Computed values

clean Mo(110) surface, surface Mo atom (bonded to H and 10 Mo, and to C and Si of the adsorbate; 0.1 Å above the adsorbate-free surface's top heavy atom; one of 2 alike) beside the adsorbed product of the step SiMe3(NMe2) → SiMe3* + NMe2*, surface coverage 0.89 nm⁻²
functional: PBEsol ΔSCF on r²SCAN+rVV10 geometries
remark: its lab check passed, but had no case like this; the product may have lower forms
core-level Mo 3d5/2 binding energy (from the Fermi level, calibrated to one measured line): 227.80 eV
core-level Mo 3d5/2 binding-energy shift (relative to the substrate's own line): -0.09 eV

Ir self-diffusion along the coincidence interface of Ir(111) with Al-terminated α-Al2O3(0001), lattices matched 3:1 by surface cells, in-plane rotation 30°, Al2O3 lattice strained to fit by -1.1% and -1.1%
functional: RPBE
remark: the same calculation in r2SCAN missed its lab check; an idealized interface; the cell's two interfaces act on each other across the thin layer
formation energy of the Ir vacancy: 0.84 eV
formation energy of the Ir self-interstitial: 2.73 eV

amorphous InGaZnO4, In atom (bonded to 5 O; 1.90 Å from the defect) at an O vacancy (charge +2; the missing O was bonded to 2 In and 1 Zn; nearest metals In at 1.9 Å, In at 2.3 Å, Zn at 2.4 Å, Ga at 3.4 Å and Ga at 3.5 Å)
functional: r2SCAN
remark: such values missed their lab check, which had only other elements; a learned potential made the glass; includes a lasting rearrangement of the glass
quadrupole coupling C_Q of ¹¹⁵In: -371 MHz
field-gradient asymmetry η: 0.27

α-Al2O3 [R-3c], N on O's site next to a vacancy of Al, charge -1, spin 1/2, about C1 symmetry, nucleus: O with 4 Al at 1.87 to 1.97 Å, 2.78 Å from the atom with the most spin
functional: HSE06
net p spin on the atom (in its PAW sphere): 0.013 electrons

4H-carborundum [P6_3mc], point defect O_C, 4H polytype, charge +1, spin 1/2, on the hexagonal site of C, about Cs symmetry, nucleus: C with 4 Si at 1.85 to 1.88 Å, 1.85 Å from the atom with the most spin
functional: PBEsol on HSE06 geometries
isotropic ¹³C hyperfine coupling a: -0.37 MHz
axial ¹³C hyperfine coupling b (A∥ = a + 2b): 3.20 MHz
net spin on the atom (in its Voronoi cell): 0.038 electrons

lithium metaniobate [R3c], LiNbO3-type phase, compressed in the [0001] direction under uniaxial stress conditions
functional: r2SCAN
remark: past the first instability in r2SCAN
true compressive stress (at 27% compressive strain): 53.6 GPa
true compressive stress (at 28% compressive strain): 54.9 GPa
true compressive stress (at 28.5% compressive strain): 55.3 GPa
true compressive stress (at 29% compressive strain): 55.9 GPa
true compressive stress (at 29.5% compressive strain): 56.4 GPa
true compressive stress (at 30% compressive strain): 57.3 GPa

amorphous TiO2 with 4.1 OH per nm², reaction O-H* + Hf(NMe2)4 → O-Hf(NMe2)3* + HNMe2 (Hf(NMe2)4 = tetrakis(dimethylamido)hafnium) at a full inhibitor layer of trimethoxy(propyl)silane (bound by Si(nPr)(OMe)3 + H* → SiC5H13O2* + CH4O; 2.0 per nm²), less one molecule per cell,, 1.46 nm² cell
functional: r²SCAN+rVV10
remark: not checked against measurements; from a constrained structure, not a true saddle; one patch of a glass that a learned potential made
transition-state energy (relative to the separated reactants): -0.88 eV
activation barrier (from the adsorbed state): 0.04 eV
shift of the transition-state energy by the inhibitor (inhibited less uninhibited surface, each at its best site): 1.31 eV

O diffusion along the coincidence interface of Cu(111) with N-terminated TiN(111), matched at 4:3 surface cells, rotated by 30°, TiN strained by -2.4% and -2.4%
functional: r2SCAN
remark: this method missed its lab check; an idealized interface
energy of the substitutional O above the most stable state of O there: 0.00 eV
energy of the interstitial O above the most stable state of O there: 0.36 eV

O interstitial near the amorphous HfO2/amorphous InGaZn4O7 interface, 0.5 Å into the amorphous InGaZn4O7 from interface 1, bonded to 1 Ga + 1 Hf + 1 O at charge 0, bonded to 1 Ga + 1 Hf + 2 Zn at charge -2
functional: HISS
remark: one site in one model; shallow levels aren't counted
stable charge with the Fermi level at the VBM of amorphous InGaZn4O7: 0.00 e
stable charge with the Fermi level at the CBM of amorphous InGaZn4O7: -2 e

3-atom cobalt cluster supported on bare β-Si3N4(0001), prior to any reaction with the substrate
functional: r²SCAN+rVV10
remark: this method missed its lab check; a much lower form may have been missed; the surface is metastable, as it has a lower form
energy of the heaped or upright form less the flat-lying form: 3.29 eV

single fluorine atom substituted into the titanium lattice 4.5 Å beneath the (0001) face, structural relaxation displaces fluorine from the site
functional: rev-vdW-DF2
remark: this method missed its lab check on pure metals; magnetic, but relaxed without spin
substitution energy (F taken from gaseous HF minus ½ H2, Ti returned to solid Ti): 0.32 eV

In-Ga-Zn oxide (amorphous, 1:4:1 metal atomic ratio), Ga atom (bonded to 5 O; 3.72 Å from the defect) at an O vacancy (charge +2; the missing O was bonded to 1 In and 2 Ga; nearest metals In at 2.2 Å, Ga at 2.7 Å, Ga at 2.8 Å, In at 3.3 Å and Ga at 3.5 Å)
functional: LAK on r²SCAN geometries
remark: such values missed their lab check; a learned potential made the glass
quadrupole coupling C_Q of ⁷¹Ga: -13.8 MHz